Calculated properties

Formula & Space group & Functional & Result \\
\hline
Rh$_{3}$Au & Cmmm & PET-OMAD-S (machine-learned potential) & formation energy 0.16 eV/atom \\
Li$_{2}$N$_{2}$C$_{2}$SO & Pm & rev-vdW-DF2 & shear modulus (Hill average) 10.51 GPa; Young's modulus (Hill average) 27.13 GPa; Poisson's ratio (Hill average) 0.291; longitudinal speed of sound in a polycrystal 4.756 km/s; transverse speed of sound in a polycrystal 2.583 km/s \\